formula	symmetry	case	functional	surface energy [J/m2]
Ba2Se3	No. 109	(1 1 0) facet, 8.6 Å thick	DFT-HSE06	0.33
Sc2CrC2	No. 12	(0 0 1) facet, 22.0 Å thick	MACE-MPA-0 (machine-learned potential)	2.10